LiSmSe2 in #166; HSE06 (remark: 4f levels left out); calculated band gap: 2.18 eV